DFT results

We ran DFT-r2SCAN on PuTiF₇ [P2₁] and found that its separation of the two highest valence bands in the VBM spin channel is 0.00 eV.